| Compound | Symmetry | Functional | Result |
|---|---|---|---|
| Ti3FeIrGa3 | P-6 | BEEF-vdW | density of states N(E) averaged over approximately E_F ± 0.4 eV 0.593 states/eV per atom; ΔH_mix relative to Ti₃Ir₂Ga₃ (P6̄2m) and Ti₃Fe₂Ga₃ (P6̄2m) -11.85 meV atom⁻¹ |
| Hf2Sb | Fmmm | r2SCAN | density of states N(E) averaged over approximately E_F ± 0.4 eV 0.589 states/eV per atom; highest zone-center phonon frequency of the computed cell 209.0 cm⁻¹ |
| La₃LuAg₄O₄ | I4mm, No. 107 | PBEsol | density of states N(E) averaged over approximately E_F ± 0.4 eV 0.232 states/eV per atom; highest zone-center phonon frequency of the computed cell 561.1 cm⁻¹ |
| ordered In₀.₅Al₀.₅P | C2/m, No. 12 | r2SCAN | density of states N(E) averaged over approximately E_F ± 0.4 eV 0.395 states/eV per atom |
| Ni₄LiCu | P2/m, No. 10 | mBEEF | density of states N(E) averaged over approximately E_F ± 0.4 eV 0.623 states/eV per atom; spin polarization near the Fermi level -51.90 %; maximum spin magnetic moment on a single atom 0.734 μ_B |
| Ti₃Ta₂NbCu₃Ru₃ | Cmm2, No. 35 | r2SCAN | density of states N(E) averaged over approximately E_F ± 0.4 eV 0.633 states/eV per atom |
| Fe₂NiPd | C2/m, No. 12 | PBEsol+SOC | density of states N(E) averaged over approximately E_F ± 0.4 eV 0.755 states/eV per atom; maximum spin magnetic moment on a single atom 2.706 μ_B; maximum absolute m_orb over all atomic sites 0.060 μ_B |
| ordered GaSb₀.₇₅As₀.₂₅ | Cm, No. 8 | r2SCAN+D3(BJ)-ATM | density of states N(E) averaged over approximately E_F ± 0.4 eV 0.031 states/eV per atom; ΔH_mix relative to GaAs (P63mc) and GaSb (P63mc) 26.68 meV atom⁻¹ |
| D022 VAl₃ | I4/mmm, No. 139 | HSE03 | density of states N(E) averaged over approximately E_F ± 0.4 eV 0.195 states/eV per atom |
| La3AuGa2 | P4/mmm | HISS | density of states N(E) averaged over approximately E_F ± 0.4 eV 0.616 states/eV per atom |
| C54 TiSi2 | Fddd | SCAN | density of states N(E) averaged over approximately E_F ± 0.4 eV 0.347 states/eV per atom |
| Cd₂SnSe₂Te | C2/m, No. 12 | HSE12s | density of states N(E) averaged over approximately E_F ± 0.4 eV 0.119 states/eV per atom |